Calculated properties

| Crystal | Case | Method | Remark | Result |
|---|---|---|---|---|
| P2 adsorbed on the Si-terminated (112) surface of tetragonal WSi2 | - | rev-vdW-DF2 | the surface itself rearranges | shortest P–Si bond length between adsorbate and surface 2.23 Å; shortest P–W bond length between adsorbate and surface 2.60 Å; r(P–P) within the adsorbate 2.23 Å |
| PH adsorbed on Si-terminated Mo3Si(110) | - | rev-vdW-DF2 | - | shortest P–Si bond length between adsorbate and surface 2.22 Å; shortest P–Mo bond length between adsorbate and surface 2.50 Å; shortest H–Mo bond length between adsorbate and surface 1.94 Å; d(P–H) in the adsorbate 1.58 Å |
| Si-terminated PtSi(011) slab (axes b < a < c) carrying adsorbed PH3 | - | rev-vdW-DF2 | - | shortest P–Si bond length between adsorbate and surface 2.29 Å; d(P–H) in the adsorbate 1.42 Å |
| PH adsorbed on Si-terminated MnP-type RhSi(011) (axes b < a < c) | - | rev-vdW-DF2 | - | shortest P–Si bond length between adsorbate and surface 2.34 Å; shortest P–Rh bond length between adsorbate and surface 2.44 Å; d(P–H) in the adsorbate 1.44 Å |
| PH adsorbed on Si-terminated IrSi(011) (axes b < a < c) | - | rev-vdW-DF2 | - | shortest P–Si bond length between adsorbate and surface 2.38 Å; shortest P–Ir bond length between adsorbate and surface 2.39 Å; d(P–H) in the adsorbate 1.44 Å |
| adsorbed PCl3 on clean Pnma NiSi(010), with b the shortest cell edge | molecular adsorption, coverage 0.89 nm⁻² | r2SCAN+rVV10 | the thin slab distorts; the surface is metastable, as it has a lower form; at best metastable, as a reacted form is lower in r2SCAN+rVV10 | shortest bond from adsorbate P to surface Si 2.39 Å; shortest bond from adsorbate Cl to surface Ni 2.25 Å; maximum change in P–Cl bond length upon adsorption 0.331 Å |
| atomic P adsorbed on Ru/Si-terminated CsCl-type RuSi(110) | - | rev-vdW-DF2 | - | shortest P–Si bond length between adsorbate and surface 2.24 Å; shortest P–Ru bond length between adsorbate and surface 2.36 Å |
| PH3 adsorbed on bare Si0.5Ge0.5(100), with buckled dimers (p(2×2)) | coverage 0.82 per nm², intact | r2SCAN+rVV10 | one random arrangement of the alloy | shortest bond from adsorbate P to surface Si 2.29 Å; maximum change in P–H bond length upon adsorption -0.011 Å |
| PH3 adsorbed on the clean β-Si3N4(0001) surface | molecular adsorption, coverage 0.67 nm⁻² | r2SCAN+rVV10 | the surface is metastable, as it has a lower form; at best metastable, as a reacted form is lower in r2SCAN+rVV10 | shortest bond from adsorbate P to surface Si 2.33 Å; maximum change in P–H bond length upon adsorption -0.026 Å |
| PF adsorbed on the Si-terminated (112) surface of tetragonal MoSi2 | - | rev-vdW-DF2 | - | shortest P–Si bond length between adsorbate and surface 2.26 Å; d(F–P) in the adsorbate 1.65 Å |